Mn-Fe-Pd-Ni compound MnFePd2Ni4 [P4/mmm, No. 123], (001) biaxial strain, ε = +1%
functional: GGA-PBEsol
volume: 12 Å3/atom